Calculations on a substitutional nitrogen impurity (N_O) in low-density (5.53 g cm⁻³) amorphous InGaZnO₄ (charge +1, as N bonded to an O, with O bonded to In at 2.08 Å, Zn at 2.37 Å, and N bonded to Ga at 1.95 Å, Zn at 2.07 Å, In at 2.14 Å) with r2SCAN (remark: a learned potential made the glass) yield an oxygen–nitrogen bond length of 1.473 Å, an ω_max of the defect (harmonic, host fixed) of 849 cm^-1, a net Bader charge of that oxygen atom of -0.84 e and a net Bader charge of that nitrogen atom of -0.84 e.